Calculated properties

Cu2Au6Al [#136]; r2SCAN; Vzz(Cu) -0.62 ×10²¹ V/m²; EFG asymmetry (Cu) 0.47; absolute value of the nuclear quadrupole coupling constant of copper 3.30 MHz; position of the highest-frequency peak in the copper NQR spectrum 1.71 MHz; Vzz(Al) 0.84 ×10²¹ V/m²; EFG asymmetry (Al) 0.06
Hf6CuP2 [P-62m]; r2SCAN; plasma frequency 3.33 eV; rms Fermi velocity ⟨v_F²⟩^(1/2) 3.46 ×10⁵ m/s; product of resistivity and mean free path 15.9 ×10⁻¹⁶ Ω m²; smallest principal plasma frequency 2.36 eV; ħω_p (max) 4.70 eV; ρ0λ along the best axis 8.02 ×10⁻¹⁶ Ω m²
ScHf2Cu4Si4 [#71]; r2SCAN; D(EF) 0.32 per eV per atom
CsKZn2Cl6 [C2/c]; r2SCAN+rVV10; average electron effective mass 0.50 mₑ